Computed values

rev-vdW-DF2 run on solid Sc(iPr-guan)3, molecular crystal, space group P-1, Z = 2 in the primitive cell (remark: this method missed its lab check on differences between like compounds; melting and decomposition are ignored; this method overstates metal-organics' vapor pressures, on average over tenfold; this functional's sublimation energies depend on the pseudopotentials) finished: log10 of the vapor pressure in Pa (25 °C) = -8.0, log10 of the vapor pressure in Pa (175 °C) = 0.6, log10 of the vapor pressure in Pa (225 °C) = 2.2, log10 of the vapor pressure in Pa (275 °C) = 3.6, sublimation temperature at a vapor pressure of 1 Torr = 494 K
optB88-vdW//rev-vdW-DF2 run on the reaction SiCl2I* → SiCl2* + I* on Ru/Si-terminated CsCl-type RuSi(110) (remark: not checked against measurements) finished: reaction energy (each species adsorbed separately) = -0.10 eV
HISS run on N on O's site in amorphous In-Ga-Zn oxide (In:Ga:Zn = 1:1:2), at an O site originally bonded to Zn at 1.92 Å, Zn at 1.95 Å, In at 2.11 Å (remark: a learned potential made the glass; not checked against measurements, and a related check on crystals missed; a single hole may be bound too weakly; one site in one model) finished: transition level below conduction band (0/-1) = 0.93 eV, transition level above valence band (0/-1) = 2.44 eV
LAK + Landauer transport run on N-decorated Σ9 (221)[1-10] symmetric tilt grain boundary in fcc Cu, interstitial dopant, areal concentration 2.61×10¹⁸ m⁻² (remark: the same calculation in r2SCAN missed its lab check on pure metals' clean boundaries) finished: specific resistance added to the clean boundary's = 0.378 fΩ m², specific resistance = 0.632 fΩ m², mean electron reflection probability = 41.8 %, Landauer conductance per area = 0.6623 ×10¹⁵ S/m²
r2SCAN ΔSCF on r2SCAN+rVV10 geometries run on amorphous SiO2 with 4.1 OH per nm², Si atom (in C4H12NSi; bonded to 2 H and N, and to O of the surface) of the adsorbed product of the step O-H* + SiH2(NHtBu)2 → O-SiH2(NHtBu)* + tBuNH2, coverage 0.69 per nm² (remark: not checked against measurements; one small patch, and a learned potential made the glass; the surface is metastable, as it has a lower form; the product may have lower forms) finished: core-level Si 2p3/2 binding-energy shift (relative to Si bonded to 2 H and 2 N in gaseous SiH2(NHtBu)2) = 1.19 eV, initial-state part of the Si 2p3/2 shift (relative to Si bonded to 2 H and 2 N in gaseous SiH2(NHtBu)2) = 1.58 eV, final-state (screening) part of the Si 2p3/2 shift (relative to Si bonded to 2 H and 2 N in gaseous SiH2(NHtBu)2) = -0.39 eV
ωB97X-D3(BJ) run on gaseous ZrF4(NCMe)⁻, doublet, anion of: (acetonitrile)tetrafluorozirconium finished: zero-point energy = 1.438 eV
ωB97X-D3(BJ) run on abstraction Ga(C₂H₅)₃(g) + H(g) → Ga(C₂H₄)(C₂H₅)₂(g) + H₂(g) finished: reaction entropy at 298 K and 1 bar = 13.8 J/(mol K), zero-point contribution to the reaction enthalpy = -5.2 kJ/mol
r2SCAN with HSE06 band edges run on diamond cubic Si (space group Fd-3m), Gd on Si's site, in the growth that favours it most, with chemical potentials relative to the elements of -1.98 eV for Gd and 0 eV for Si (remark: not converged with the cell's size; the guest's 4f shell is frozen; not checked against measurements) finished: formation energy with Fermi level at valence band top (charge +1) = 3.90 eV, formation energy with Fermi level at valence band top (charge 0) = 4.42 eV, formation energy with Fermi level at valence band top (charge -1) = 5.14 eV, formation energy with Fermi level in mid gap = 4.42 eV
rev-vdW-DF2 run on CoSi(100) slab with one I atom substituted at the Co site 0.1 Å below its Co/Si-terminated surface, I moves off-site on relaxation (remark: metastable, as the impurity lies lower away from the site) finished: height of I above the clean surface's top atoms = 1.80 Å, displacement of I from the lattice site = 2.35 Å, distance from I to the nearest Si = 2.66 Å, distance from I to the nearest Co = 2.77 Å, Bader charge of I = -0.30 e, largest displacement of a host atom = 0.22 Å
r2SCAN+rVV10 run on pseudomorphic Co on Ni(111), 2 monolayers (remark: the program warned about an electronic state) finished: work function = 5.15 eV, shortest distance from the first layer to substrate Ni = 2.47 Å, Bader charge per atom of the first layer = 0.07 e, magnitude of the top layer's Hirshfeld spin moment per atom = 1.79 μB, top layer's d-band centre relative to the Fermi level = -1.74 eV
r2SCAN+rVV10 on rescaled PBEsol geometries run on CoSi₂, B step (close-packed, with a triangular microfacet) on the (111) surface, cubic fluorite, unreconstructed, terrace termination: full Si-Co-Si layer, step height: one layer, vicinal plane: (553), terrace width: 14.1 Å, edge: second lowest in PBEsol energy at midpoint μ, least coordinated edge atom: Si (CN 4), Si excess over bulk and terraces: 1 per period (remark: this method missed its lab check) finished: step formation energy per period (chemical potentials midway between the pure elements' limits) = 1171 meV, step formation energy per length (chemical potentials midway between the pure elements' limits) = 312.1 meV/Å, step formation energy per period (Co-rich, at pure Co's chemical potential) = 1495 meV, step formation energy per period (Si-rich, at pure Si's chemical potential) = 847 meV
rev-vdW-DF2 run on MoF6 adsorbed on Mo(110) precovered with 3.6 C2H5 per nm², 1.12 nm² cell (remark: this method missed its lab check on clean surfaces; the layer rearranges into a higher form than its reference, and a lower one may exist) finished: adsorption energy (negative if bound) = -3.06 eV
r2SCAN+rVV10 run on MgAl₂O₄ glass, reaction Mg-O + H2O → Mg-OH + H-O of one molecule with one Mg-O bond, for cleavage of one typical Mg–O bond of length 2.05 Å, Mg center bound to 5 O, departing O bound to 3 Al and 1 Mg, angles at O of 96°, 111° and 114° to the bond (remark: this method missed its lab check on reaction energies; a learned potential made the glass; other bonds change too; the search is unsure in glasses with a metal; the attacked bond doesn't fully break) finished: reaction energy (from the free gas and the empty glass, negative if favourable) = 0.63 eV
r2SCAN+rVV10 run on amorphous Si₃N₄ with surface densities of 4.3 NH₂ and 4.3 NH per nm², inhibitor layer of CF3C2H4SH (bound by CF3C2H4SH + NH2* → C3H4SF3* + NH3), slab cell with a surface area of 1.16 nm² (remark: this method missed its lab check on layers' densities and losses; one patch of a glass that a learned potential made; the slab has a lower form; this layer may not form) finished: reaction energy per added molecule (from 0 to 0.9 per nm²) = -0.42 eV, reaction energy per added molecule (from 0.9 to 1.7 per nm²) = -0.36 eV, reaction energy per added molecule (from 1.7 to 2.6 per nm²) = -0.37 eV, reaction energy per added molecule (from 2.6 to 3.4 per nm²) = 0.03 eV, reaction energy per added molecule (from 3.4 to 4.3 per nm²) = 0.47 eV
r2SCAN meta-GGA run on interstitial O in amorphous In-Ga-Zn oxide (In:Ga:Zn = 1:4:1), charge -2, as an oxide ion, with O bonded to Ga at 1.90 Å, Ga at 1.92 Å, Zn at 1.93 Å (remark: a learned potential made the glass) finished: highest harmonic wavenumber of the defect's atoms, with the host held = 618 cm-1, Bader charge of that O = -1.31 e
r2SCAN+rVV10 run on wurtzite GaN with Mg on 4.17% of the cation sites and Si on 4.17% of the cation sites, stress-free, one quasi-random Ga44Mg2Si2N48 cell, single domain (remark: not checked against measurements) finished: elastic constant C11 = 360 GPa, elastic constant C12 = 135 GPa, elastic constant C13 = 98 GPa, elastic constant C33 = 396 GPa, elastic constant C44 = 96 GPa